Computed values

Q: What does GGA-PBEsol give for Al1 Lu4 N1 O8 Si1 [P2₁/c, no. 14]?
A: The average distance from the Lu site to the atoms in its nearest-neighbour shell is 2.273 Å.

Task: estimate the GGA-PBEsol result for Lu₃NbO₇ (lutetium niobium oxide) [Pnma, no. 62] (constrained to the La₃NbO₇ lattice).
Answer: average distance from the Lu site to the atoms in its nearest-neighbour shell 2.459 Å